Calculated properties

r²SCAN molecular dynamics gives one impact of a neutral 6.8 eV Xe atom on Pt(111) without adsorbates (incidence angle 45° from the surface normal, impact parameters 1.17 and 1.94 Å to two top-layer Pt atoms, slab at 0 K, depth measured from the topmost host atom, positive inward) (remark: one trajectory, not a mean) a distance from the projectile to its nearest atom (at 1.3 fs) of 4.46 Å, a distance from the projectile to its nearest atom (at 24 fs) of 3.98 Å, a distance from the projectile to its nearest atom (at 44.4 fs) of 3.51 Å, a distance from the projectile to its nearest atom (at 64.9 fs) of 3.10 Å, a distance from the projectile to its nearest atom (at 85.9 fs) of 2.71 Å and a distance from the projectile to its nearest atom (at 108.7 fs) of 2.23 Å. r²SCAN molecular dynamics gives one impact of a neutral 25 eV He atom on W(100) without adsorbates (normal incidence, impact parameters 1.46 and 1.59 Å to two top-layer W atoms, slab at 0 K, depth measured from the topmost host atom, positive inward) (remark: one trajectory, not a mean) a distance from the projectile to its nearest atom (at 0.4 fs) of 3.49 Å, a distance from the projectile to its nearest atom (at 2.3 fs) of 2.91 Å, a distance from the projectile to its nearest atom (at 4.1 fs) of 2.37 Å, a distance from the projectile to its nearest atom (at 6.1 fs) of 1.91 Å, a distance from the projectile to its nearest atom (at 8 fs) of 1.57 Å and a distance from the projectile to its nearest atom (at 10.2 fs) of 1.50 Å.